DFT results

Calculations on Li substituting for Ge in diamond-cubic Ge [Fd-3m] (1.85% Li) with DFT-r2SCAN yield a lattice parameter along the a axis of 5.679 angstrom, a ⟨d_NN⟩ (dopant site, 4-fold coordination) of 2.451 angstrom and a lattice volume change on a per-atom basis of 0.193 %.
With DFT-PBEsol, we obtain for triclinic C1 Ge5 Sn6 [#1] a lattice parameter along the a axis of 4.173 angstrom, a lattice constant b of 7.314 angstrom and a c of 11.15 angstrom.